We ran SevenNet-l3i5+D3(BJ) (machine-learned potential) on stannite Cu2CdSiTe4 (I-42m) (+2% biaxial strain in the (110) plane) and found that its energy relative to the unstrained cell is 5.924 meV/atom and its mean in-plane stress, positive in tension is 1.709 GPa.
When MgHgO2 (R-3m, No. 166) (+1% uniaxial strain along [1-100]) is calculated with MACE-MPA-0 (machine-learned potential), the energy relative to the unstrained cell is 0.489 meV/atom and the uniaxial stress, positive in tension is 1.124 GPa.
When Al5PSb4 (I-4, No. 82) (+2.4% biaxial strain in the (001) plane) is calculated with PET-OMAD-S (machine-learned potential), the energy relative to the unstrained cell is 7.571 meV/atom and the mean in-plane stress, positive in tension is 1.833 GPa.
We ran DFT (PBEsol) on CaAg3Ga2 (Cmmm, No. 65) (+2% biaxial strain in the (001) plane) (remark: doubtful) and found that its energy relative to the unstrained cell is 6.105 meV/atom.
When aluminium thiophosphate (AlPS4) (I-4, No. 82) (+1.5% biaxial strain in the (001) plane) is calculated with DFT (PBEsol), the energy relative to the unstrained cell is 0.354 meV/atom and the mean in-plane stress, positive in tension is 0.304 GPa.
When Ba4O3 (P-43m, No. 215) (+3.6% biaxial strain in the (111) plane) is calculated with r2SCAN meta-GGA, the energy relative to the unstrained cell is 12.58 meV/atom and the mean in-plane stress, positive in tension is 1.694 GPa.
When potassium fluoroselenite (KSeO2F) (P21/m, No. 11) (+1.6% uniaxial strain along [100], other dimensions held) is calculated with DFT (PBEsol), the energy relative to the unstrained cell is 0.617 meV/atom and the uniaxial stress, positive in tension is 0.651 GPa.
When MgZnSe2 (R-3m, No. 166) (-1.2% biaxial strain in the (10-10) plane) is calculated with SevenNet-l3i5 (machine-learned potential), the energy relative to the unstrained cell is -0.142 meV/atom and the mean in-plane stress, positive in tension is -0.568 GPa.
We ran rVV10 on 2H-tungsten(IV) telluride (-1.6% uniaxial strain along [0001]) and found that its energy relative to the unstrained cell is 1.117 meV/atom and its uniaxial stress, positive in tension is -0.874 GPa.
We ran r2SCAN meta-GGA on GaAlN2 (P4/nmm, No. 129) (+0.8% biaxial strain in the (001) plane) and found that its energy relative to the unstrained cell is 1.438 meV/atom and its mean in-plane stress, positive in tension is 3.399 GPa.
When AlInGa2As3Sb (Amm2, No. 38) (+3% biaxial strain in the (001) plane) is calculated with r2SCAN meta-GGA, the energy relative to the unstrained cell is 13.24 meV/atom and the mean in-plane stress, positive in tension is 2.645 GPa.
We ran PET-OMat-S (machine-learned potential) on rock-salt magnesium selenide (-2% uniaxial strain along [111]) and found that its energy relative to the unstrained cell is 2.744 meV/atom and its uniaxial stress, positive in tension is -2.081 GPa.